RbClF₂ (space group C2/m); r²SCAN; formation energy per atom: -1.8 eV/atom